Simulation summary

At the r²SCAN+rVV10 level, a surface Ni atom (bonded to 6 Al and 4 Ni, and to Cl of the adsorbate; 0.2 Å below the adsorbate-free surface's top heavy atom; one of 2 alike) beside reacted Cl2 (split into 2 × Cl (on Al and Ni)) on clean NiAl(110) (coverage 1.08 per nm²) (remark: other products may be lower) shows a shortest Ni–Al bond of 2.36 angstrom, a length of the longest nickel–aluminum bond of 2.61 angstrom, a Ni-Ni bond length (min) of 2.72 angstrom, a max. Ni-Ni bond distance of 3.03 angstrom and a nickel–chlorine bond distance to the adsorbate of 2.36 angstrom.